a mean-field microkinetic model on optB88-vdW//rev-vdW-DF2 (worse than guessing on published processes) run on thermal ALD of Rh on Rh(100) from [RhCl(CO)2]2, then B2H6, doses: 10 Pa for 2 s then 100 Pa for 10 s, with 5 s purges (remark: this model missed its lab check; the model has no sink for the precursor's carbon, so any that stays limits growth; no sign that the precursor is stable; saturation is unsure, as dense layers rebuild the surface) finished: highest temperature of the ALD window (scanned from 50 to 400 °C) = 100 °C